Simulation summary

orthorhombic RuSb [Pnma], (010) facet, 9.5 Å slab | r²SCAN | electron work function: 4.56 eV
Ir₂MgTi₂, slab model of the (101) surface, ~11 Å thick, indexed on the ordered crystal's axes, outermost Ir replaced by Ru | r²SCAN | electron work function: 3.71 eV
hexagonal AuInSc [P6̄m2], (112̄0) facet, 7.0 Å slab | HISS | electron work function: 4.18 eV
hexagonal In₃Rh₂Sc₃ [P6̄2m], (101̄0) facet, 19.2 Å slab | rMS-RPBEl | electron work function: 3.31 eV
tetragonal AgIn₈ [I4/mmm], (100) facet, 4.9 Å slab | r²SCAN | electron work function: 4.29 eV
hexagonal Fe₃RuTa₂ [P6₃/mmc], (101̄0) facet, 12.4 Å slab | LDA (remark: doubtful) | electron work function: 4.15 eV
Al2Cu, (010) film, about 8 Å thick ({110} on the underlying cubic axes), with Ru for the outermost Cu | HISS+SOC | electron work function: 4.38 eV
rhombohedral Ir₃Ta [R3̄m], (0001) facet, 11.1 Å slab | HSE | electron work function: 5.59 eV
Te2As2Se, Bi substituting for Te in a sheet, 1 in 24 | r²SCAN (remark: doubtful) | electron work function: 5.10 eV
hexagonal BiGa₄In [P6/mmm], (112̄0) facet, 7.1 Å slab | vdW-DF3-opt2 | electron work function: 4.21 eV
AgP2F12 [P-1], sheet, 1 layer | vdW-DF3-opt2 | electron work function: 9.69 eV
Ba2ZnAl2 [Immm], (010) surface, 6.8 Å film | vdW-DF | electron work function: 1.99 eV
tetragonal Ag₃BaSn [I4mm], (100) facet, 9.9 Å slab | mTASK | electron work function: 2.86 eV
tetragonal Al₃Zr₂ [P4/m], (110) facet, 14.0 Å slab | r²SCAN | electron work function: 3.59 eV
cubic silver antimony telluride [Fd3̄m], (110) facet, 15.0 Å slab | LDA | electron work function: 4.58 eV
tetragonal Al₄GePt [P4/mmm], (101) facet, 6.9 Å slab | HSE | electron work function: 3.89 eV
hexagonal Fe₂Mg [P6₃/mmc], (101̄0) facet, 12.4 Å slab | r2SCAN+rVV10 | electron work function: 3.91 eV
rhombohedral KTe₂Zr [R3m], (112̄0) facet, 6.1 Å slab | HISS+SOC | electron work function: 3.43 eV
MgLaSc2Pd4 [R-3m], (11-20) surface, 11.4 Å film | GGA-PBEsol | electron work function: 3.62 eV
orthorhombic Au₃La₃Mg₂Sn [Amm2], (010) facet, 19.6 Å slab | GGA-PBEsol | electron work function: 3.07 eV
Nb4GeC2Sb [P-6m2], (11-20) surface, 8.2 Å film | HSE | electron work function: 3.97 eV
Au8InSn2 [C2/m], (100) surface, 14.7 Å film | LDA | electron work function: 4.64 eV
orthorhombic CuPdSc [Cmcm], (100) facet, 8.5 Å slab | HSE | electron work function: 4.03 eV
orthorhombic As₃Pd₂Sr₃ [Cmcm], (110) facet, 8.1 Å slab | rev-vdW-DF2 | electron work function: 3.52 eV
monoclinic Mo₈NbW₂ [C2/m], (110) facet, 8.3 Å slab | r²SCAN | electron work function: 4.12 eV
tetragonal GaNi₂Sc₃ [P4/mmm], (110) facet, 9.0 Å slab | LDA | electron work function: 3.74 eV
rhombohedral Fe₂Ru₂V₃ [R3̄m], (0001) facet, 17.7 Å slab | MVS (remark: doubtful) | electron work function: 4.22 eV
tetragonal AsCa₂PSn₂ [P4mm], (110) facet, 8.9 Å slab | WC (remark: doubtful: the k-mesh, or the interpolation on it, may be too coarse) | electron work function: 3.55 eV
heazlewoodite-type trinickel diselenide, (0001) facet, 9.5 Å slab | LDA | electron work function: 5.27 eV
triclinic HgS₂Sn [P1̄], (100) facet, 11.2 Å slab | GGA-PBEsol | electron work function: 5.15 eV
α-iron, (110) facet, 9.9 Å slab | LDA | electron work function: 5.26 eV [experiment: work function = 5.05 eV (bcc, single crystal, (110) face)]
hexagonal In₃RhSc₃Sn₂ [P6̄2m], (101̄0) facet, 19.0 Å slab | r2SCAN+SOC | electron work function: 3.90 eV